First-principles data

Q: What does DFT (r2SCAN) give for interstitial H at the Si core of the 90° Shockley partial in SiC (F-43m) (Burgers vector 1/6⟨112⟩, line along ⟨110⟩, glide plane (111), core structure: glide set, with the double-period reconstruction, one defect per 12.3 Å of line)?
A: The d_min(H–X) in bulk, X = any neighboring atom, charge state +1 is 1.11 angstrom and the Löwdin charge of H in the bulk, charge state +1 is 0.27 e.